Computed values

Task: estimate the r2SCAN+rVV10 result for the reaction Sn(hfac)2* + F* + Hhfac(g) → Sn(hfac)3* + HF(g) at a top Sn atom (originally bonded to 5 O and 1 F) on fluorinated rutile SnO2(110) (9.3 F/nm²) (lateral cell area of 1.29 nm²) (remark: not checked against measurements; a state may be metastable; crowded by its periodic images; sensitive to the slab's thickness).
Answer: reaction energy of the ligand's uptake 0.04 eV

Q: What does HSE06-D3(BJ)//r2SCAN+rVV10 give for the reaction Zn* + F* + Al(CH3)3(g) → Zn(CH3)* + AlF(CH3)2(g) at the added Zn atom (originally bonded to 5 F) on ZnF2(110) plus one ZnF2 unit (lateral cell area of 1.65 nm²) (remark: not checked against measurements)?
A: The reaction energy of the ligand's uptake is -0.94 eV.